Crystal & Symmetry & System & Method & Remark & Formation energy from the elements [eV/atom] & lab value \\
\hline
ordered Li₃As₀.₅P₀.₅ & No. 187 & - & RPA@r2SCAN & doubtful: it includes the strain energy of another functional's geometry & -0.8 & - \\
Sc₂TiNbGe₂ & No. 115 & - & DFT-HSE06 & doubtful: it includes the strain energy of another functional's geometry & -0.8 & - \\
RuNi₂Cu₃ & No. 6 & - & DFT-r2SCAN & - & 0.1 & - \\
Lu₄FeZn₃ & No. 123 & - & DFT-PBEsol & - & -0.2 & - \\
MgRuPtIn & No. 123 & - & DFT-PBEsol & - & -0.3 & - \\
CaBi2ZrO6 & R3 & - & DFT-PBEsol & - & -2.3 & - \\
Ga₄B₂As₅Sb & No. 156 & - & BEEF-vdW & - & 0.0 & - \\
Mg₂Cd₃AuCu₂ & No. 21 & - & SevenNet-l3i5 (machine-learned potential) & - & -0.1 & - \\
ThSi2-type yttrium disilicide & No. 141 & - & PET-MAD-S 1.6 (machine-learned potential) & - & -0.6 & - \\
BiAs₂SbSe₂Te₄ & No. 6 & - & r2SCAN+rVV10 & - & -0.1 & - \\
TaNb₂Cr₄Mo & No. 47 & - & DFT-r2SCAN & - & 0.3 & - \\
Pd5PbGe & P4/mmm & - & DFT-HSE06 & - & -0.6 & - \\
CaPd₆Bi & No. 65 & - & vdW-DF3-opt1 & doubtful: it includes the strain energy of another functional's geometry & -0.4 & - \\
In₃B₃PSb₅ & No. 25 & - & PET-MAD-S 1.6 (machine-learned potential) & - & 0.6 & - \\
TiNi₃ & No. 59 & - & PET-OMat-S (machine-learned potential) & - & -0.4 & TiNi3 (P63/mmc): formation enthalpy -140.3 kJ/mol \\
Sc₄Pd₃Au & No. 6 & - & DFT-r2SCAN & - & -0.9 & - \\
ZrWGe & No. 129 & - & DFT-HSE06 & doubtful: it includes the strain energy of another functional's geometry & -0.5 & - \\
Sr2CoCuP2 & P-6m2 & - & MS0 & - & -0.7 & - \\
Au₂CdGeSe₄ & No. 38 & - & BEEF-vdW & - & -0.1 & - \\
VMo₂Se₂Te₄ & No. 156 & - & DFT-PBEsol & doubtful: it includes the strain energy of another functional's geometry & -0.3 & - \\
Ge₆Pb₂O & No. 164 & - & DFT-r2SCAN & doubtful: it includes the strain energy of another functional's geometry & 0.2 & - \\
Mg₂Be₃SSe₄ & No. 160 & - & PET-OMat-S (machine-learned potential) & - & -0.9 & - \\
LuAgSi & No. 189 & - & rev-vdW-DF2 & - & -0.5 & - \\
InCuS & No. 166 & - & DFT-HSE06 & doubtful: it includes the strain energy of another functional's geometry & -0.1 & - \\
TeAsI & No. 12 & - & rev-vdW-DF2 & - & -0.3 & - \\
Mg₂Fe₃Al & No. 166 & - & PET-OMat-S (machine-learned potential) & - & 0.0 & - \\
YSc₂InN₄ & No. 8 & - & PET-OMat-S (machine-learned potential) & - & -1.3 & - \\
Sr2MgNbO6 & C2/m & - & MACE-MPA-0 (machine-learned potential) & - & -2.8 & - \\
TiNb₂AlC₃ & No. 160 & - & PET-OMat-S (machine-learned potential) & - & -0.3 & - \\
Ta₃Ru₃Cu₄ & No. 156 & - & r2SCAN-L & doubtful: it includes the strain energy of another functional's geometry & 0.3 & - \\
PtPdSe₃S & No. 2 & ordered, space group P1̄, 42% unlike pairs & r2SCAN+D3(BJ) & - & -0.4 & - \\
AsSb & No. 225 & - & MACE-MPA-0 (machine-learned potential) & doubtful: it includes the strain energy of another functional's geometry & 0.1 & - \\